DFT results

crystal	system	functional	remark	common logarithm of the reaction probability per surface collision from the gas phase at 300 °C, layer blocking not included
splitting of surface-bound N2H4 into surface-bound NH2NH and one H adatom on Ru(10-15) with C6H5C2H5 preadsorbed at an areal density of 1.8 nm⁻²	1.69 nm² cell, PhEt: ethylbenzene	harmonic transition-state theory on optB88-vdW//rev-vdW-DF2	the same calculation in rev-vdW-DF2 missed its lab check on clean surfaces' barriers; any barrier to entering the layer is left out	0.0
AlH(CH3)2* → Al(CH3)2* + H* on Cl-precovered Al/Sc-terminated Al3Sc(111) (8.6 Cl/nm²)	1.16 nm² cell	harmonic transition-state theory on optB88-vdW//rev-vdW-DF2	the same calculation in rev-vdW-DF2 missed its lab check on clean surfaces' barriers; the saddle has no imaginary mode on a rigid slab; the layer rearranges into a higher form than its reference, and a lower one may exist; any barrier to entering the layer is left out	0.0
the reaction SiH3N(CH3)2* → SiH2N(CH3)2* + H* on Si-terminated C54-TiSi2(111) precovered with 5.9 I per nm²	1.36 nm² cell	harmonic transition-state theory on RPBE//rev-vdW-DF2	the layer has a lower arrangement that the search missed; the saddle has no imaginary mode on a rigid slab; the surface itself rearranges; any barrier to entering the layer is left out; may be too fast, as any rise to the separated fragments isn't counted	-27.2
the reaction Ir(MeCp)(chd)* → Ir(cyclo[C(CH2)CHCHCHCH])(chd)* + H* on Ir(211) precovered with 1.6 (MeCp) per nm²	1.82 nm² cell, chd: 1,3-cyclohexadiene	harmonic transition-state theory on RPBE//rev-vdW-DF2	may be too fast, as any rise to the separated fragments isn't counted	-17.6
the reaction CH3CH2OH* → CH2CH2OH* + H* on Mo(110) precovered with 2.7 CH2CHCH2 per nm²	1.12 nm² cell	harmonic transition-state theory on rev-vdW-DF2	this method missed its lab check on clean surfaces' barriers; any barrier to entering the layer is left out	-3.8
CH3OH* dissociation to CH3O* and H* on the Rh(211) surface at a Cp precoverage of 1.7 nm⁻²	1.78 nm² cell	harmonic transition-state theory on RPBE//rev-vdW-DF2	the search may have missed a lower arrangement of the layer; any barrier to entering the layer is left out	-8.3
the reaction SiH3N(CH3)2* → N(CH3)2* + SiH3* on Si-terminated Mo3Si(110) precovered with 3.7 PF3 per nm²	1.35 nm² cell	harmonic transition-state theory on optB88-vdW//rev-vdW-DF2	the same calculation in rev-vdW-DF2 missed its lab check on clean surfaces' barriers; may be too fast, as any rise to the separated fragments isn't counted	-5.4
the reaction Cu(P(CH3)3)(Cp)* → Cu(cyclo[CCHCHCHCH])(P(CH3)3)* + H* on Al-terminated θ-CuAl2(001) precovered with 6.6 CH3 per nm²	1.83 nm² cell	harmonic transition-state theory on RPBE//rev-vdW-DF2	the layer rearranges into a higher form than its reference, and a lower one may exist; may be too fast, as any rise to the separated fragments isn't counted	-31.0
reaction Ni(CH2CHCH2)(Cp)* → Ni(CH2CHCH2)* + (Cp)* on Ni-terminated δ-Ni2Si(100) (axes b < a < c) precovered with 4.8 I per nm²	1.05 nm² cell	harmonic transition-state theory on RPBE//rev-vdW-DF2	the layer rearranges into a higher form than its reference, and a lower one may exist; may be too fast, as any rise to the separated fragments isn't counted	-30.7
SiH3N(CH3)2(ads) → SiH2N(CH3)2(ads) + H(ads) on Si-terminated tetragonal WSi2(112), CH3-precovered at 4.8 nm⁻²	1.24 nm² cell	harmonic transition-state theory on RPBE//rev-vdW-DF2	the surface itself rearranges; may be too fast, as any rise to the separated fragments isn't counted	-28.0
Al(CH3)3* → Al(CH3)2* + CH3* step on Al-terminated Al3Ta(110) already holding 3.6 N(CH3)2* per nm²	1.4 nm² cell	harmonic transition-state theory on r²SCAN+rVV10//rev-vdW-DF2	the same calculation in rev-vdW-DF2 missed its lab check on clean surfaces' barriers; the saddle has no imaginary mode on a rigid slab; the layer rearranges into a higher form than its reference, and a lower one may exist; the barrier may be too low, as DFT didn't follow the whole path; the saddle is mainly another motion than the bond's breaking	-8.6